Calculated properties

formula & symmetry & case & theory & remark & result \\
\hline
the reaction Ir(acac)2* + H* → Ir(acac)* + Hacac* on Ir(100) & - & Hacac: acetylacetone (enol), acac: acetylacetonate & r2SCAN+rVV10//rev-vdW-DF2 & the same calculation in rev-vdW-DF2 missed its lab check; the saddle is only one stage's, and another may be higher; the barrier may be far too high, as the path may not begin at the reactant's lowest pose; DFT didn't follow the whole path; the saddle is mainly another motion than the bond's breaking & ΔE‡ from the separately adsorbed reactants 2.11 eV \\
the reaction AlH(iPr-amd)* → Al(iPr-amd)* + H* on Al/Cu-terminated η2-CuAl(001) (axes b < c < a) & - & iPr-amd: N,N'-diisopropylacetamidinate & rev-vdW-DF2 & the barrier may be far too high, as the path may not begin at the reactant's lowest pose & d$_{TS}$(Al-H), breaking bond 2.91 angstrom; transition-state imaginary-mode wavenumber with immobile slab atoms, sign dropped 78 1/cm; q$_{Bader}$(ads) at the TS 0.12 e; ZPVE correction to the forward barrier height -0.01 eV \\
zinc-blende silicon carbide & - & silicon-site gold, 3C polytype, charge +2, spin 1/2, about C3v symmetry, nucleus: C with 3 Si at 1.88 Å and 1 Au at 2.10 Å, with the most spin & r2SCAN on HSE06 geometries & - & net unpaired spin inside the atomic Voronoi polyhedron 0.346 electrons \\
dissociation of BCl$_2$(NC$_4$H$_8$)⁺ into BCl$_2$⁺ and NC$_4$H$_8$ in the gas phase & - & ligand: pyrrolidino & ωB97M-V//ωB97X-D3(BJ) & not checked against measurements & dissociation energy at 0 K 3.85 eV \\
hydroxylated rutile SnO$_2$(110) with 4.7 on-top OH and 4.7 bridging OH per square nanometre & - & reaction O-H* + Sn(NEtMe)4 → O-Sn(NEtMe)3* + HNEtMe (first ligand exchange), 1.29 nm² surface cell & r2SCAN+rVV10 & crowded by its periodic images; other bonds change too; sensitive to the slab's thickness & ZPE shift of the forward reaction barrier, from the adsorbed state -0.05 eV; ZPE contribution to the saddle-point energy relative to the separated reactants -0.03 eV \\
the second transition state in the aqueous cleavage of the Si-O bond of SiF3-OSi(OH)3 (a cluster model of SiO2) by water (helped by F⁻) & - & 3 further explicit waters, etchant at 1 mol/L, associative path; at this point: Si-O forms & B3LYP-D4/C-PCM & - & length of the Si–O bond to the leaving group 1.656 angstrom; absolute value of the imaginary frequency 67 1/cm; silicon–oxygen separation along the forming bond 3.113 angstrom; ∠(incoming group···central atom–leaving group) 78 ° \\
adsorbate-free Co(0001) & - & surface Co atom (bonded to H and 9 Co, and to B of the adsorbate; 0.1 Å above the adsorbate-free surface's top heavy atom; one of 2 alike) beside the adsorbed product of the step BH3 → BH2* + H*, θ = 1.19 nm⁻² & PBEsol ΔSCF on r2SCAN+rVV10 geometries & its lab check passed, but had no case like this; its calibration, in a metal, may not carry over; the product may have lower forms; about the mean of a spin-split line & Co 2p3/2 BE (vs. E$_F$, one-point calibration to experiment) 778.23 eV \\
short-circuited W(110)/Pca2_1-Hf$_{0.5}$Zr$_{0.5}$O$_2$(001)/W(110) heterostructure & - & 8 cation planes thick, ordered alloy, bcc W strained to fit the film, abrupt single-domain model, polarization counted from cubic fluorite, with 1/2 O added and 1/2 H added for each outermost cation at its top interface, polarized toward the top interface & r2SCAN+rVV10 & not checked against measurements & Δ(E$_{CBM}$ − E$_F$) at the top interface relative to the stoichiometric termination -0.36 eV \\
gas-phase dissociative electron attachment e⁻ + S(NEt2)2 → S(NEt2)⁻ + NEt2 & - & - & B2GP-PLYP-D3(BJ)//ωB97X-D3(BJ) & not checked against measurements & thermochemical reaction threshold ΔE(0 K) 0.74 eV \\
the gas-phase protolysis Rh(CH2CHCH2)(CO)2 + CH3OH → Rh(CH3O)(CO)2 + CH3CHCH2 & - & - & ωB97X-D3(BJ) & - & reaction entropy ΔS$_r$ (298 K, 1 bar) 31.0 J/(mol K) \\
cubic tungsten & Im$\bar{3}$m, cubic & random substitution of tungsten by ruthenium, c = 6.0/100 per lattice site & r2SCAN on PBEsol geometries & - & approx. W share of PDOS(E$_F$) 85 %; approx. Ru share of PDOS(E$_F$) 15 % \\
a-In–Ga–Zn–O with cation ratio In:Ga:Zn = 1:3:6 & - & O atom (bonded to 5 Zn; 2.78 Å from the defect) at an O vacancy holding one H (charge -1; as H on metal; the missing O was bonded to 1 Ga and 3 Zn; nearest metals Zn at 1.5 Å, Ga at 1.7 Å, Zn at 2.0 Å, Zn at 2.3 Å and Ga at 3.5 Å) & r2SCAN meta-GGA & such values missed their lab check; a learned potential made the glass; metals trap two of the electrons, and in HSE06 such forms are almost never as stable as charge +1 & NQCC C_Q for ¹⁷O 3.58 MHz; EFG asymmetry parameter η 0.48 \\
aqueous Si-N scission with the HF/H$_3$O⁺ pair as the etchant (Si(NH$_2$)$_3$-N(CH$_3$)SiH$_3$ cluster for SiCN) & - & 3 more waters included explicitly, 1 mol dm⁻³ etchant with its components already associated, proceeds associatively & PBE0-D3(BJ)/SMD//B3LYP-D4 & this method missed its lab check & ΔG (separated reactants → TS4, Si–F bond forms, T = 25 °C) -73.7 kJ mol⁻¹; ΔG of adduct intermediate IM4 with respect to the separate reactants at 25 °C -145.9 kJ mol⁻¹; ΔG of the sixth saddle point relative to separated reactants, transfer of H, 25 °C -115.4 kJ mol⁻¹; free energy of the sixth intermediate, an adduct, with respect to the isolated reactants at 25 °C -120.0 kJ mol⁻¹; ΔG$_{rel}$(TS7) vs. separated reactants, Si-N dissociation, 25 °C -102.7 kJ mol⁻¹ \\
the gas-phase dissociative ionization e⁻ + MnCp(CO)2(OH2) → MnCp(CO)2 + H2O⁺ + 2 e⁻ & - & - & B2GP-PLYP-D3(BJ)//ωB97X-D3(BJ) & not checked against measurements; the double hybrid and the other functionals disagree; a ground state's spin is unsure; spin-contaminated & thermochemical reaction threshold ΔE(0 K) 13.73 eV \\
(110) surface of GaAs with one OH group bound to each outermost gallium atom and one hydrogen atom to each outermost arsenic atom & - & W atom (in F5W; bonded to 5 F, and to O of the surface) of the adsorbed product of the step O-H* + WF6 → O-WF5* + HF, θ = 0.74 nm⁻² & r2SCAN ΔSCF on r2SCAN+rVV10 geometries & its lab check passed, but had no case like this; the surface is metastable, as it has a lower form; its calibration, in a metal, may not carry over; the product may have lower forms; less sure, as electrons probably drifted into a level that the hole pulls down; functionals disagree widely; less sure for a transition metal in a compound & W 4f7/2 core ionization energy (relative to the vacuum level of the surface with no adsorbate, calibrated using one experimental peak) 41.11 eV \\
a-In–Ga–Zn–O with cation ratio In:Ga:Zn = 2:1:2 & - & Ga atom (bonded to 4 O; 3.67 Å from the defect) at an O vacancy (charge 0; the missing O was bonded to 1 In, 1 Ga and 1 Zn; nearest metals Ga at 1.7 Å, Zn at 1.8 Å, Zn at 2.6 Å, In at 2.9 Å and Ga at 3.7 Å) & HSE06 on r2SCAN geometries & such values missed their lab check; a learned potential made the glass & C_Q(⁷¹Ga) 18.4 MHz \\
In$_2$O$_3$ in the amorphous phase & - & In atom (with a share of the trapped electrons; neighbours O at 2.15, 2.23, 2.26, 2.29 and 2.33 Å; nearest metal In at 3.05 Å; 2.22 Å from the defect) at an O vacancy holding one H (charge -1; as H on metal; the missing O was bonded to 4 In; nearest metals In at 1.9 Å, In at 2.2 Å, In at 2.4 Å, In at 2.4 Å and In at 3.4 Å) & HSE06 on r2SCAN geometries & such values missed their lab check, which had only other elements; a learned potential made the glass; it may ionize in a larger cell; metals trap two of the electrons, and in HSE06 such forms are almost never as stable as charge +1; includes a lasting rearrangement of the glass; the sign means little, as η is near 1 & C_Q (e²qQ/h) of ¹¹⁵In 159 MHz; EFG asymmetry parameter η 0.87 \\
monoclinic HfO2 & P21/c & W on Hf's site next to a vacancy of O, on the O site with 3 Hf neighbours at a mean 2.08 Å, net spin 1 μB at charge +3 and 2 μB at charge +2 & HISS & the spin is unsure; the pair isn't bound at some charges; such values missed their lab check & E$_{rel}$ (q = +3, from the q = +2 geometry) 1.15 eV; Huang–Rhys factor in charge state +3, starting from the geometry of charge state +2 25; effective phonon frequency ħΩ for charge state +3 in the +3/+2 configuration coordinate diagram 40 meV; E$_{rel}$ (q = +2, from the q = +3 geometry) 1.15 eV; Huang–Rhys factor in charge state +2, starting from the geometry of charge state +3 25; effective phonon frequency ħΩ for charge state +2 in the +3/+2 configuration coordinate diagram 40 meV \\
HfB2 & P6/mmm & Zn migration by the vacancy mechanism, on Hf's site, paired with a vacancy of Hf, rich limits set by the pure elements or spontaneous vacancies, ignoring other compounds & optB86b-vdW on r2SCAN geometries & the same calculation in r2SCAN missed its lab check; may not be converged with the cell's size; an upper bound; diffusion in real samples may be far faster & E$_a$ for diffusion, equilibrium c$_v$, Hf-rich 9.78 eV; E$_a$ for diffusion, equilibrium c$_v$, B-rich 6.65 eV \\
c-boron arsenide & - & germanium interstitial defect, most stable configuration on the diffusion path & DFT (PBEsol) & not checked against measurements & minimum principal component of the elastic dipole tensor for q = 0 (positive = expansive) 17.8 eV; median of the three elastic dipole tensor eigenvalues for the defect with charge 0 (positive when the crystal tends to expand) 22.3 eV; highest principal component of the elastic dipole tensor, P$_{max}$ (charge state 0, positive for expansion of the host) 38.6 eV \\
clean Si(001)-2×1 & - & band of the rock of AsH2 bonded to Si (one mode per cell) at the reacting site after the step AsH3(g) → AsH2* + H* (at neighbouring atoms of two dimers in one row (bare Si and bare Ge)), 2.4 nm² cell & rev-vdW-DF2 & not checked against measurements; the product may have lower forms & infrared band strength per cell for out-of-plane polarisation 2.8 km/mol \\
aqueous Si–O hydrolysis (cluster: SiF$_3$-OSiF$_3$, model for: SiO$_2$, reagent: H2O, assisting species: H$_3$PO$_4$) & - & 3 additional explicit H₂O, etchant at 1 mol L⁻¹, associative reaction path & ωB97M-V/SMD//B3LYP-D4 & this method missed its lab check & activation free energy at 25 °C (largest rise from the reactants or any earlier minimum) 29.9 kJ mol⁻¹; log₁₀(k$_{TST}$/s⁻¹) per bond (25 °C, [etchant] = 1 M) 7.6; decimal logarithm of the second-order Eyring rate coefficient per bond in dm³ mol⁻¹ s⁻¹ at 25 °C and infinite dilution 7.6 \\
amorphous In-Zn-O with In:Zn = 1:5 & - & O atom (bonded to 4 Zn; 3.04 Å from the defect) at an O vacancy holding one H (charge +1; as H on metal; the missing O was bonded to 2 In and 2 Zn; nearest metals Zn at 2.0 Å, Zn at 2.0 Å, In at 2.2 Å, In at 2.9 Å and Zn at 3.2 Å) & HSE06 on r2SCAN geometries & such values missed their lab check; a learned potential made the glass; the sign means little, as η is near 1 & NQCC C_Q for ¹⁷O -1.40 MHz \\
aqueous [La(H$_3$SiO$_4$)(OH)(H$_2$O)$_6$]⁺ ion & - & square antiprismatic, singlet, ligand bound by 1 O, protonated at O ×3; ligand, in any protonation state: silicate & ωB97M-V/SMD//B3LYP-D4 with no outer waters & - & La-O(ligand) bond order (Wiberg) 0.50; WBI of the La–O(hydroxide) bond 0.41; WBI_min(La–OH2) 0.19; max Wiberg BO for La–aqua bonds 0.25 \\